Computed values

| compound | space group | case | theory | remark | result |
|---|---|---|---|---|---|
| rhombohedral Al<sub>12</sub>CuPt | R-3 | - | TM | - | N(E) within ~0.4 eV of E<sub>F</sub> 0.375 states/eV per atom |
| trigonal AlCu<sub>3</sub>GaHf<sub>2</sub>Ni | P3m1 | - | OFR2 | - | N(E) within ~0.4 eV of E<sub>F</sub> 0.425 states/eV per atom |
| tetragonal Ni<sub>4</sub>Se | P-42<sub>1</sub>c | - | GGA-PBEsol | - | N(E) within ~0.4 eV of E<sub>F</sub> 0.931 states/eV per atom |
| tetragonal HfMg<sub>4</sub>Sc<sub>6</sub>Zr | I4/mmm | +2% biaxial strain in the (001) plane | r²SCAN | - | N(E) within ~0.4 eV of E<sub>F</sub> 1.016 states/eV per atom; strain energy 2.953 meV atom⁻¹; average in-plane stress (tensile positive) 1.090 GPa |
| TaTi3Co12 | Immm | - | r²SCAN | doubtful | N(E) within ~0.4 eV of E<sub>F</sub> 0.789 states/eV per atom; spin polarization ratio near the Fermi energy -66.03 %; maximum atom-resolved spin moment 1.575 μB |
| monoclinic LaP<sub>4</sub>ScY<sub>2</sub> | P2/m | - | vdW-DF-cx | - | N(E) within ~0.4 eV of E<sub>F</sub> 0.145 states/eV per atom |
| cubic GaHf<sub>4</sub>O<sub>8</sub> | F-43m | -0.5% biaxial strain in the (001) plane | LDA | - | N(E) within ~0.4 eV of E<sub>F</sub> 0.226 states/eV per atom |
| monoclinic PtS<sub>8</sub>Sn<sub>2</sub>V | P2/m | - | OFR2 | - | N(E) within ~0.4 eV of E<sub>F</sub> 0.291 states/eV per atom; spin polarization ratio near the Fermi energy 54.69 %; maximum atom-resolved spin moment 1.199 μB |